compound, theory, remark, decadic logarithm of the forward rate coefficient in s⁻¹ at 200 °C, decadic logarithm of the forward rate coefficient in s⁻¹ at 300 °C, decadic logarithm of the forward rate coefficient in s⁻¹ at 400 °C, "log₁₀(k_−1/s⁻¹), reverse step, per site with θ = 1 for each reacting adsorbate, T = 300 °C"
bond scission of adsorbed CHCO that gives CHC* and O* on iridium (100), harmonic transition-state theory on rev-vdW-DF2, this method missed its lab check on barriers, -3.9, -1.0, 1.0, -1.0